{"formula": "RhBi4", "sg": "Ia-3d", "xc": "r²SCAN+rVV10", "bulk elastic modulus [GPa]": 46}
{"formula": "GaNi3B2", "sg": "C2/m, No. 12", "xc": "DFT (r2SCAN)", "bulk elastic modulus [GPa]": 223}
{"formula": "Co2O3", "sg": "Fddd, No. 70", "xc": "DFT (r2SCAN)", "bulk elastic modulus [GPa]": 193}
{"formula": "Cd3SiO5", "sg": "P4/nmm, No. 129", "xc": "DFT (r2SCAN)", "bulk elastic modulus [GPa]": 140}